Calculated properties

Calculations on MgGa2ZnBa in I-4m2 with PBEsol (remark: without LO-TO splitting) yield a top zone-centre optical mode of 236 1/cm.
Calculations on ZnCaGe in P6_3/mmc with AM05 (remark: without LO-TO splitting) yield a top zone-centre optical mode of 247 1/cm.
Calculations on ZnScPO in R-3m with PBEsol (remark: without LO-TO splitting) yield a top zone-centre optical mode of 524 1/cm.
Calculations on Mg2Cd3S5 in I-4m2 with PBEsol (remark: without LO-TO splitting) yield a top zone-centre optical mode of 379 1/cm.
With PBEsol, we obtain for Mo2WTaSi8 in Pmmm (remark: without LO-TO splitting) a top zone-centre optical mode of 434 1/cm.
Calculations on LaNbS4 in P2/c with HSE06 (remark: without LO-TO splitting) yield a top zone-centre optical mode of 430 1/cm.
With PBEsol, we obtain for Ti3Ru2Cu in P4/mmm (remark: without LO-TO splitting) a top zone-centre optical mode of 317 1/cm.
With EAM (force field), we obtain for Al6CuTi in Fm-3m (remark: without LO-TO splitting) a top zone-centre optical mode of 323 1/cm.